Computed values

crystal; space group; case; functional; remark; result
gaseous CoBr(CO)2; -; name: bromodicarbonylcobalt; ωB97M-V//ωB97X-D3(BJ); spin-contaminated; energy change of the anion on relaxation from the neutral geometry -0.32 eV
a free-standing (111) film of 5 cation layers cut from polar orthorhombic (Pca21) ZrO2; -; polar axis c, with 1 × (Cl⁻ added on the positive face and H⁺ added on the negative face) per 46 Å² cell; r2SCAN+rVV10; not checked against measurements; "bond length averaged over cation layer 1 counting inward from the face toward which the polarization points 2.167 Å; bond length averaged over cation layer 2 counting inward from the face toward which the polarization points 2.148 Å; bond length averaged over cation layer 3 counting inward from the face toward which the polarization points 2.149 Å; bond length averaged over cation layer 4 counting inward from the face toward which the polarization points 2.147 Å; bond length averaged over cation layer 5 counting inward from the face toward which the polarization points 2.125 Å"
gas-phase reaction CrO2(OiPr)2 → CrO2(OiPr) + OiPr; -; -; a collision-limit estimate on CCSD(T)//PBE0-D3(BJ); not checked against measurements; "log10 of the upper limit to the high-pressure-limit rate constant (s⁻¹) at 200 °C -14.6; log10 of the upper limit to the high-pressure-limit rate constant (s⁻¹) at 300 °C -8.4; log10 of the upper limit to the high-pressure-limit rate constant (s⁻¹) at 400 °C -4.0"
(101) face of alpha-cristobalite SiO₂ carrying 4.9 hydroxyls per square nanometre as single silanols; -; "N atom (in C6H17N3Sn; bonded to 2 C and Sn; accepting an H bond from O; one of 3 alike) of the adsorbed product of the step O-Sn(NMe2)3* + H → O-Sn(NMe2)2(NMeCH2)* + H2 (earlier: Sn(NMe2)4 binds at O-H and loses NMe2 as HNMe2), coverage 0.61 per nm²"; HSE06 ΔSCF on r2SCAN+rVV10 geometries; "its lab check passed, but had no case like this; the product may have lower forms; less sure, as electrons probably drifted into a level that the hole pulls down"; N 1s XPS peak position on a binding-energy scale zeroed at the adsorbate-free surface's vacuum level and calibrated with one measured line 404.51 eV
amorphous InZnO_x (In/Zn = 2/1); -; O atom (bonded to 4 In at 2.07 to 2.30 Å), defect-free, quenched sample 1; LAK on r2SCAN geometries; "such values missed their lab check; a learned potential made the glass"; ¹⁷O quadrupole coupling constant (C_Q) -1.53 MHz
As substituting for Si at the Σ5 (310)[001] symmetric tilt grain boundary in diamond-cubic Si; -; charge +1, one solute atom per 0.94 nm²; r²SCAN; "not checked against measurements; no finite-size charge correction"; minimum segregation energy over all sites, relative to a substitutional site in bulk Si (negative if bound) -0.14 eV
amorphous Si₃N₄, surface groups: 4.3 NH₂/nm² + 4.3 NH/nm²; -; reaction AsH3 → AsH2* + H* (with the H going to the surface's N, opening one of the surface's Si-N bonds), 1.16 nm² cell, gas at 10 Pa; transition-state theory on optB88-vdW//r2SCAN+rVV10; "r2SCAN+rVV10 missed its lab check on sticking probabilities; its edge-sharing tetrahedra may be unusually reactive; one patch of a glass that a learned potential made; the product can fall back, so it assumes a further step that takes 1 s; the slab has a lower form"; "log₁₀ of the net reaction rate per surface site (s⁻¹) at 150 °C, side reactions ignored -11.3; log₁₀ of the net reaction rate per surface site (s⁻¹) at 250 °C, side reactions ignored -11.4; log₁₀ of the net reaction rate per surface site (s⁻¹) at 350 °C, side reactions ignored -11.4; log₁₀ of the net reaction rate per surface site (s⁻¹) at 450 °C, side reactions ignored -11.4"
β-ZrF₄(100) slab with one ZrF₄ unit added; -; reaction Zr(NMe2)* + F* + Ga(NMe2)3(g) → Zr(NMe2)2* + GaF(NMe2)2(g) at the added Zr atom (originally bonded to 6 F), 1.54 nm² cell; ωB97M-V//r2SCAN+rVV10; "not checked against measurements; a state may be metastable"; reaction energy of ligand uptake 0.34 eV
gas-phase reaction Se(OEt)2 + NH3 → Se(NH2)(OEt) + EtOH; -; -; r2SCAN-D4//PBE0-D3(BJ); not checked against measurements; 298 K reaction enthalpy -0.6 kJ/mol
CHCCC on Ru(0001); -; -; rev-vdW-DF2; this method missed its lab check; formation energy relative to CH₄(g) and H₂(g) 4.98 eV
threefold-coordinated Si atom with one dangling bond and three Si neighbours, near the interface between Al₂O₃ and Si(001); -; 0.9 Å into the Si from interface 1, the upper (001) face of Si against Al2O3, total charge +1, reaction: Si-H + H in a bond of the channel → bare Si + H2; HSE; "one path at one site in one model; an end point may not be fully relaxed; more than one step, with one saddle converged; the path dips below its end; this method missed its lab check"; barrier height for the reverse reaction 0.05 eV
a-InGaZnO₄ (low density, 5.53 g/cc); -; "Ga atom (bonded to 4 O; 3.37 Å from the defect) at an O vacancy (charge 0; the missing O was bonded to 1 In, 2 Ga and 1 Zn; nearest metals Ga at 1.7 Å, Zn at 1.8 Å, In at 2.4 Å, Ga at 2.5 Å and Ga at 3.4 Å)"; HSE06 on r2SCAN geometries; "such values missed their lab check; a learned potential made the glass; the sign means little, as η is near 1"; ⁷¹Ga quadrupole coupling constant (C_Q) 9.9 MHz
Cu2O(100) with 5.6 bridging OH per nm² (a model of copper's native oxide); -; reaction MoF6 → MoF5* + F*, 1.43 nm² cell, gas at 10 Pa; transition-state theory on HSE06-D3(BJ)//r2SCAN+rVV10; "r2SCAN+rVV10 missed its lab check on sticking probabilities; a spin crossing wasn't calculated; a structure isn't fully relaxed; an electron probably moves on adsorption; its electronic state is in doubt; the adsorbed molecule is an ion; with estimated vibrations"; log10 of the first-order rate constant for reaction of the adsorbed species, in s⁻¹, at 250 °C 2.7
tetragonal (P42/nmc) ZrO₂ co-doped with 3.12 at.% Sc and 3.12 at.% Ta (cation basis); -; stress-free, one quasi-random Zr30ScTaO64 cell; r2SCAN+rVV10; not checked against measurements; "shortest pseudocubic lattice parameter 5.076 Å; median of the three pseudocubic lattice parameters 5.077 Å; longest edge of the pseudocubic cell 5.200 Å"
the gas-phase abstraction Nb(CH3)3Cl2 + H → Nb(CH3)3Cl + HCl; -; -; ωB97X-D3(BJ); -; "S(products) − S(reactants) at 298 K and 1 bar 70.7 J/(mol K); ZPE contribution to the enthalpy of reaction 5.4 kJ/mol"
surface reaction CH₃NCH_ads → CH₃NC_ads + H_ads on RhAl(110), Al/Rh termination; -; -; harmonic transition-state theory on r2SCAN+rVV10//rev-vdW-DF2; "the same calculation in rev-vdW-DF2 missed its lab check on barriers; a much lower path may exist"; "log10 of the forward rate constant in s⁻¹ at 200 °C 3.2; log10 of the forward rate constant in s⁻¹ at 300 °C 5.1; log10 of the forward rate constant in s⁻¹ at 400 °C 6.5; log10 of the site-normalized backward rate constant in s⁻¹ at unit coverages, 300 °C 1.6"
pristine Mo(110); -; "reaction Mo(NMe2)4 → C8H23MoN4* + H* (by C-H scission; Mo(NMe2)4 = tetrakis(dimethylamido)molybdenum) at a full inhibitor layer of acetic acid (bound by AcOH → C2H3O* + O* + ½ H2; 3.9 per nm²), 1.54 nm² cell"; rev-vdW-DF2//r2SCAN+rVV10; "not checked against measurements; an unconfirmed saddle; the adsorbed precursor is ionized, so this holds only at about one per cell"; energy barrier with respect to the adsorbed state 1.29 eV
Cu₂BaP₄; Fddd; r2SCAN structure, axes a < b < c; LAK + Boltzmann transport with a constant relaxation time; the same calculation in r2SCAN missed its lab check on Hall coefficients for a constant mean free path; "ordinary R_H at 295 K (H ∥ a, low-field limit, negative if electron-like) -19.8 ×10⁻¹⁰ m³/C; low-field ordinary Hall constant at 295 K for a field applied along the b direction (positive if hole-like) 38.5 ×10⁻¹⁰ m³/C; initial slope dρ_H/dB of the ordinary Hall resistivity at 295 K for B ∥ c (negative if electron-like) 10.9 ×10⁻¹⁰ m³/C; low-field ordinary Hall constant at 295 K, averaged over field directions (positive if hole-like) 9.88 ×10⁻¹⁰ m³/C"
a free-standing (101) film of 3 cation layers cut from tetragonal (P42/nmc) HfO2; -; indexed on a 3.6 × 3.6 × 5.2 Å cell, with 4 H2O taken up on each face per 45 Å² cell; r2SCAN+rVV10; "not checked against measurements; it may have no barrier to the lower form; only metastable"; bulk-referenced out-of-plane strain between cation planes 1 and 2 (labeled from the surface, two-face average) 1.7 %
Al5W; P6322; r2SCAN structure; r2SCAN + spin-orbit coupling; -; "areal ballistic conductance for transport normal to the (0001) plane 0.273 ×10¹⁵ S/m²; areal ballistic conductance for transport normal to the (101̄0) plane 0.321 ×10¹⁵ S/m²; areal ballistic conductance for transport normal to the (112̄0) plane 0.327 ×10¹⁵ S/m²; areal ballistic conductance for transport normal to the (101̄1) plane 0.307 ×10¹⁵ S/m²"
magnesium-doped o-Hf₀.₅Zr₀.₅O₂ (Pbcn), dopant content 3.12% of cation sites, compensating oxygen-vacancy content 1.56% of oxygen sites; -; stress-free, one quasi-random Zr16Hf15MgO63 cell; HSE06 on r2SCAN+rVV10 geometries; not checked against measurements; "highest occupied level relative to that of the polar Pca2_1 phase, aligned at the anions -0.31 eV; conduction band edge relative to that of the polar Pca21 phase, with levels aligned at the anions -0.04 eV"
surface reaction CH₂CCHC(CH₂)OH(ads) → CH₂CCHC(CH₂)O(ads) + H(ads) on ScSi(010) with mixed Sc/Si termination (c < a < b); -; -; r2SCAN+rVV10//rev-vdW-DF2; not checked against measurements; reaction energy with each species adsorbed separately -1.16 eV
N2O adsorbed on bare W(110); -; coverage 0.88 per nm², intact; r2SCAN+rVV10; at best metastable, as a reacted form is lower in r2SCAN+rVV10; "net charge of the adsorbed species by Bader partitioning -1.84 e; ΔΦ_ads 0.16 eV"
AlN(10-10), with one OH on each top Al and one H on each top N; -; "Cl atom (bonded to Hf; one of 4 alike) of intact adsorbed HfCl4, coverage 1.08 per nm²"; r2SCAN ΔSCF on r2SCAN+rVV10 geometries; "not checked against measurements; the surface is metastable, as it has a lower form"; "chemical shift ΔE_b of the chlorine 2p3/2 binding energy relative to chlorine bonded to hafnium in HfCl₄ vapour -2.95 eV; initial-state contribution to the Cl 2p3/2 core-level shift relative to Cl bonded to Hf in gas-phase HfCl₄ -2.00 eV; final-state term of ΔBE(Cl 2p3/2) vs. gas-phase HfCl₄ (reference Cl bonded to Hf) -0.95 eV"
SiHF₃* on Si-terminated CoSi₂(111); -; -; rev-vdW-DF2; this method missed its lab check on binding energies; "free energy of adsorption with harmonic vibrational contributions at 200 °C and 10 Pa 0.90 eV; free energy of adsorption with harmonic vibrational contributions at 300 °C and 10 Pa 1.11 eV; free energy of adsorption with harmonic vibrational contributions at 400 °C and 10 Pa 1.32 eV"
SiMe3Cl adsorbed on bare MgO(100); -; coverage 0.71 per nm², intact; r2SCAN+rVV10; at best metastable, as a reacted form is lower in r2SCAN+rVV10; "min. d(Cl–Mg), adsorbate Cl to surface Mg 2.82 Å; largest change in Si-Cl bond length on adsorption 0.019 Å"
gaseous ZrCl3(OEt)⁻; -; doublet, anion of: trichloro(ethoxo)zirconium; ωB97X-D3(BJ); -; "charge on the Zr atom from Hirshfeld population analysis (HPA) 0.40 e; Hirshfeld atomic charge of each Cl -0.37 e; Hirshfeld charge of the OEt ligand -0.31 e; Hirshfeld spin on Zr 0.84; Hirshfeld spin population ρ_spin of each Cl 0.04; Hirshfeld spin population of the ethoxide ligand 0.04"
the gas-phase reaction MoO2Br2 + Si(OH)3(Si(OH)3) → Mo(OSi(OH)3)2Br2; -; "second reactant: a molecular model of an oxygen vacancy, which is an Si-Si bond; surface modeled: silica"; r2SCAN-D4//ωB97X-D3(BJ); "not checked against measurements; the new group bends back onto the metal, which a surface may not allow"; ΔH_r(T = 298 K) -263.0 kJ/mol
an isolated pair of neutral He and Cl atoms; -; lowest electronic state found, relative to the separate atoms; scalar-relativistic MP2; not checked against measurements; "interatomic potential at 1.2 Å 6.185 eV; interatomic potential at 1.3 Å 4.432 eV; interatomic potential at 1.4 Å 3.169 eV; interatomic potential at 1.5 Å 2.257 eV; interatomic potential at 1.6 Å 1.598 eV; interatomic potential at 1.8 Å 0.782 eV"
antiferrodistortive strontium titanium trioxide; -; substitutional copper on the titanium site (Cu_Ti), charge -2, spin 1/2, about C1 symmetry, nucleus: O with 1 Ti at 1.81 Å, 1 Cu at 2.10 Å and 4 Sr at 2.59 to 2.87 Å, 2.1 Å from the atom with the most spin, mean of 2 alike; PBEsol on HSE06 geometries; some of the distortion may be the host's own; "isotropic part of the ¹⁷O hyperfine tensor -6.92 MHz; ¹⁷O anisotropic hfi parameter (A∥ − a)/2 -3.57 MHz; ¹⁷O C_Q -0.48 MHz; atomic spin population (Voronoi partitioning) 0.017 electrons"
nickel monosilicide; Pnma; MnP-type structure, axes b < a < c, in tension along [101], other stresses relaxed; r²SCAN; "not checked against measurements; not well converged with the k-mesh, so an early peak may not be real; the crystal gives way abruptly"; ε_eng at peak tensile stress 3.8 %
gas-phase reaction WO(NMe2)4 → WO(NMe2)3 + NMe2; -; -; a collision-limit estimate on CCSD(T)//PBE0-D3(BJ); not checked against measurements; "log10 of the upper limit to the high-pressure-limit rate constant (s⁻¹) at 200 °C -4.8; log10 of the upper limit to the high-pressure-limit rate constant (s⁻¹) at 300 °C -0.4; log10 of the upper limit to the high-pressure-limit rate constant (s⁻¹) at 400 °C 2.6"